First-principles data

B2GP-PLYP-D3(BJ)//ωB97X-D3(BJ) gives the gas-phase dissociative ionization e⁻ + Ni(N2) → Ni⁺ + N2 + 2 e⁻ (remark: not checked against measurements) a 0 K thermochemical limit for the reaction of 9.12 eV.
ωB97M-V//PBE0-D3(BJ) predicts that the gas-phase reaction BH3 → BH2 + H (remark: not checked against measurements) has a bond dissociation enthalpy at 298 K of 444.8 kJ mol⁻¹, a Gibbs free energy of reaction at 298 K and 1 bar of 409 kJ mol⁻¹, a Gibbs free energy of reaction at 500 K and 1 bar of 384 kJ mol⁻¹ and a Gibbs free energy of reaction at 700 K and 1 bar of 357 kJ mol⁻¹.
r2SCAN+rVV10 gives initially bare Al(111), after adsorbing 10.9 O per nm² (0.83 nm² cell) a number of cleaved back bonds in the supercell of 0.0.
HSE06-D3(BJ)//r2SCAN+rVV10 predicts that the reaction O-AlEt2* + NH2 → O-AlEt(CH2CH2)* + NH3 (hydrogen abstraction by a radical; following O-H* + AlEt3 → O-AlEt2* + C2H6; the grafted Al is bonded to one O and one OH of the surface) on α-cristobalite SiO2(101) with a single-silanol surface concentration of 4.9 × 10¹⁴ cm⁻² (1.63 nm² surface cell) has a calculated thin-slab Eg including surface states prior to reaction of 5.11 eV, a highest occupied orbital energy E_HOMO of the unreacted slab (vacuum level at zero) of -6.53 eV, a lowest unoccupied eigenvalue of the slab prior to the step (E_vac = 0) of -1.42 eV, a calculated transition-state bandgap of the thin slab with surface states included of 2.65 eV, a calculated band gap of the thin slab after the reaction step (surface states included, any gas-phase product removed) of 2.85 eV and an ε_HOMO of the product slab relative to the vacuum level after removal of any volatile product of -4.29 eV.
transition-state theory on rev-vdW-DF2//r2SCAN+rVV10 predicts that the reaction MoCl5 → MoCl4* + Cl* at a full inhibitor layer of ethanol (bound by EtOH → C2H5O* + ½ H2; 5.7 per nm²), less one molecule per cell, on clean Ru(0001) surface (1.57 nm² supercell, gas pressure 10 Pa) (remark: not checked against measurements; an unconfirmed saddle; the inhibitors move aside, over an unknown barrier; with estimated vibrations) has an Arrhenius activation energy of the surface reaction starting from the adsorbed state at 400 °C of 0.62 eV, a log10 of the rate constant from the adsorbed state in s⁻¹ at 400 °C of 8.6, a lg(k_rev/s⁻¹), T = 400 °C of 12.4 and a log10 of forward reaction events per site per second at 400 °C, disregarding the reverse reaction of 4.1.
HSE06 hybrid DFT predicts that H_i near the a-Al2O3/a-In3GaZn2O8 interface (2.1 Å inside a-In3GaZn2O8 from interface 1, coordinated by 1 O (q = +1) or by 1 In and 1 Zn (q = -1)) (remark: one site in one model; one charge is only metastable; includes a wider rearrangement of the stack; this method missed its lab check; includes rebonding) has a mass-weighted structural difference between the equilibrium geometries in charge states +1 and -1 of 27.2 amu^½ Å.
DFT (PBEsol) gives Pd5HgAs (P4/mmm) (r2SCAN structure) a specific Sharvin conductance, (001) plane of 0.595 ×10¹⁵ S/m², a specific Sharvin conductance, (100) plane of 0.511 ×10¹⁵ S/m², a specific Sharvin conductance, (110) plane of 0.559 ×10¹⁵ S/m², a specific Sharvin conductance, (101) plane of 0.544 ×10¹⁵ S/m² and a specific Sharvin conductance, (111) plane of 0.551 ×10¹⁵ S/m².
HSE06 on r2SCAN geometries predicts that an O atom (bonded to 1 In, 1 Ga and 1 Zn; 3.26 Å from the defect) at an O vacancy (charge +2; the missing O was bonded to 1 In, 1 Ga and 1 Zn; nearest metals Ga at 2.1 Å, In at 2.4 Å, Zn at 2.4 Å, Zn at 2.8 Å and In at 3.2 Å) in amorphous InGaZnO4 of low density (5.24 g/cm³) (remark: such values missed their lab check; a learned potential made the glass) has a ¹⁷O quadrupole coupling constant (C_Q) of 3.15 MHz.